DFT results

Bi2In4S9 in P21/m by r2SCAN+rVV10 -> lattice thermal conductivity in its best direction at 300 K by the Boltzmann equation in r2SCAN 1.46 W/(m K)
Cu2ZnGe5P8 in C2, temperature: 300 by r2SCAN+rVV10 -> lattice thermal conductivity in its best direction at 300 K by the Boltzmann equation in r2SCAN 37.94 W/(m K), mean lattice thermal conductivity with one isotope of each element at 300 K by the Boltzmann equation in r2SCAN 39.96 W/(m K), share of the heat-carrying phonons' scattering that is by four-phonon collisions at 300 K by the Boltzmann equation in r2SCAN 9.2 %, free path beyond which half of the heat is carried at 300 K by the Boltzmann equation in r2SCAN 350.5 nm, lattice thermal conductivity along a at 300 K by the Boltzmann equation in r2SCAN 37.83 W/(m K), lattice thermal conductivity along b at 300 K by the Boltzmann equation in r2SCAN 34.81 W/(m K)